{"compound": "amorphous SiO2 with 1.4 free OH per nm²", "system": "one impact of a neutral 5 eV O atom, incident along the normal, on a line that passes 0.34 Å from O 0.6 Å below the top and 1.46 Å from Si 1.2 Å below the top, slab at 0 K", "method": "RPBE on r2SCAN geometries", "remark": "not checked against measurements; one trajectory, not a mean; a learned potential made the glass", "post-impact energy change, relaxed slab holding the O plus departed species at rest, referenced to the pristine slab plus free projectile [eV]": -2.11}
{"compound": "(111)-oriented Si slab with each top Si atom singly terminated by Cl", "system": "one impact of a neutral 25 eV Ar atom, θ = 0°, impact point 0.1 Å from the uppermost Si atom, impact parameter 0.10 Å to an Cl at +2.1 Å and 0.10 Å to an Si at 0 Å relative to the top, T_s = 0 K", "method": "r2SCAN+rVV10 on r2SCAN geometries", "remark": "not checked against measurements; one trajectory, not a mean", "permanent energy change of the relaxed substrate and any sputtered or scattered species at rest, referenced to the unbombarded substrate and free projectile [eV]": 7.07}
{"compound": "bare Si0.5Ge0.5(100)-p(2×2) with asymmetric dimers", "system": "one impact of a neutral 35 eV Ar atom, θ = 0°, impact point 0.1 Å from the centre of the largest gap among the topmost atoms, trajectory 0.51 Å from Ge 2.9 Å beneath the top and 1.52 Å from Ge 4.3 Å beneath the top, T = 0 K", "method": "r2SCAN meta-GGA", "remark": "not checked against measurements; not converged with the k-mesh; one trajectory, not a mean", "permanent energy change of the relaxed substrate and any sputtered or scattered species at rest, referenced to the unbombarded substrate and free projectile [eV]": 4.49}
{"compound": "hydroxylated monoclinic HfO2(-111), with 2.3 terminal OH and 2.3 bridging OH per nm², after adding 6.1 HF per nm²", "system": "one impact of a neutral 25 eV Ar atom, normal incidence, aimed 0.1 Å from the highest Hf atom, on a line passing 1.56 Å from an H 0.9 Å above the top and 1.62 Å from an H 0.8 Å above the top, slab at 0 K", "method": "RPBE on r2SCAN geometries", "remark": "not checked against measurements; a longer run might end differently; one trajectory, not a mean", "permanent energy change of the relaxed substrate and any sputtered or scattered species at rest, referenced to the unbombarded substrate and free projectile [eV]": 3.46}
{"compound": "unsupported monolayer h-BN", "system": "one impact of a neutral 50 eV Ar atom, incident along the normal, aimed at a point 0.1 Å from the highest B atom, on a line that passes 0.10 Å from B at the top and 1.38 Å from N at the top, slab at 0 K", "method": "r2SCAN+rVV10 on r2SCAN geometries", "remark": "not checked against measurements; one trajectory, not a mean", "permanent energy change of the relaxed substrate and any sputtered or scattered species at rest, referenced to the unbombarded substrate and free projectile [eV]": 16.38}
{"compound": "rearranged form of amorphous Al2O3 with F", "system": "one impact of a neutral 50 eV Ar atom, incident along the normal, aimed at a point 0.1 Å from the highest atom, which is F, on a line that passes 0.07 Å from F 1.3 Å above the top and 0.98 Å from Al at the top, slab at 0 K", "method": "PBEsol on r2SCAN geometries", "remark": "not checked against measurements; one trajectory, not a mean; a learned potential made the glass", "permanent energy change of the relaxed substrate and any sputtered or scattered species at rest, referenced to the unbombarded substrate and free projectile [eV]": 1.12}
{"compound": "clean m-ZrO2(-111)", "system": "one impact of a neutral 25 eV Ar atom, 0° incidence, aim 0.1 Å from the highest Zr atom, line of flight 1.71 Å from O at 0 Å and 0.10 Å from Zr at −0.9 Å relative to the top, T_slab = 0 K", "method": "r2SCAN+rVV10 on r2SCAN geometries", "remark": "not checked against measurements; one trajectory, not a mean; too near zero to tell its sign", "permanent energy change of the relaxed substrate and any sputtered or scattered species at rest, referenced to the unbombarded substrate and free projectile [eV]": 0.06}